Calculated properties

According to AM05, Ti4SiGe3 in Cm (remark: doubtful: it includes the strain energy of another functional's geometry) has an enthalpy of mixing ΔH_mix from the Cmcm end members TiSi and TiGe of 9.008 meV atom⁻¹.